Simulation summary

When a freestanding (111)-oriented brookite (Pbca) TiO2 film 2 cation layers thick (Miller indices referred to a 9.2 × 5.4 × 5.1 Å cell, clean surface) is calculated with r2SCAN+rVV10 (remark: not checked against measurements; these methods wrongly put other TiO2 phases below rutile), the total energy referenced to the bulk rutile structure (space group P42/mnm) is 679.9 meV per cation and the E_rel of the parent bulk (ref. bulk rutile, P42/mnm) is -15.8 meV per cation.